Simulation summary

| Crystal | Space group | Functional | Heat of formation [eV/atom] | experiment |
|---|---|---|---|---|
| AcCs3O8V2 | #164 | r2SCAN | -2.8 | - |
| perovskite CaHfO3 | - | HSE06 | -3.5 | formation enthalpy = -433 kcal/mol (298 K) |
| Co5O6 | #12 | r2SCAN+U+rVV10 | -1.0 | - |
| BaSn2S4 | C2 | r2SCAN | -1.0 | - |